With PET-OMAD-S (machine-learned potential), we obtain for CaCu2Si2 (space group #139) a shear modulus (Hill average) of 60.59 GPa, a Young's modulus (Hill average) of 150.2 GPa, an elastic constant C11 of 174.6 GPa, an elastic constant C12 of 39.26 GPa, an elastic constant C13 of 63.55 GPa and an elastic constant C33 of 186.9 GPa. Calculations on MgZnO2 (space group #156) (+0.75% biaxial strain in the (0001) plane) with DFT-PBEsol yield a shear modulus (Hill average) of 42.09 GPa, a Young's modulus (Hill average) of 113.8 GPa, an elastic constant C11 of 196.0 GPa, an elastic constant C12 of 111.0 GPa and an elastic constant C13 of 99.06 GPa. Calculations on double perovskite Ba2MgWO6 (space group #225) with DFT-PBEsol yield a shear modulus (Hill average) of 80.93 GPa, a Young's modulus (Hill average) of 202.4 GPa, an elastic constant C11 of 221.2 GPa, an elastic constant C12 of 92.32 GPa and an elastic constant C44 of 94.25 GPa. With PET-OMAD-S (machine-learned potential), we obtain for ScGaAlN3 (space group #156) a shear modulus (Hill average) of 140.8 GPa, a Young's modulus (Hill average) of 349.5 GPa, an elastic constant C11 of 453.4 GPa, an elastic constant C12 of 130.7 GPa, an elastic constant C13 of 91.23 GPa and an elastic constant C33 of 489.4 GPa.